Cl$_2$TeTi (No. 12) | r2SCAN+U+rVV10 | average volume per atom 28 Å³ per atom
Ac$_4$Mn$_3$NiO$_{12}$ (No. 148) | HSE06 hybrid DFT | largest atom-resolved magnetic moment 3.96 Bohr magnetons | magnetization 0.62 T
MnRu4Si3 (P4/mmm) | DFT (PBE) | energy of the lowest non-ferromagnetic order relative to the ferromagnetic state -63 meV per magnetic atom
LiHoO2 (I41/amd) | HSE06 hybrid DFT (remark: 4f levels left out) | calculated direct band gap 5.91 eV